Calculated properties

r2SCAN on HSE06 geometries run on sapphire (Al2O3), Va_Al–Ge_Al center, charge 0, spin 1, about C1 symmetry, nucleus: Al with 6 O at 1.84 to 1.99 Å, 1.87 Å from the atom with the most spin, mean of 2 alike (remark: the ground state is unsure) finished: ²⁷Al quadrupolar coupling constant = -1.76 MHz, spin-up minus spin-down electron count in the atom's Voronoi cell = -0.005 electrons
PBEsol on HSE06 geometries run on wurtzite AlN (space group P63mc), Va_N–O_N center, charge -1, spin 1/2, about Cs symmetry, nucleus: Al with 3 N at 1.91 to 1.95 Å, 2.65 Å from the atom with the most spin, mean of 2 alike finished: ²⁷Al quadrupolar coupling constant = 5.35 MHz, spin-up minus spin-down electron count in the atom's Voronoi cell = 0.185 electrons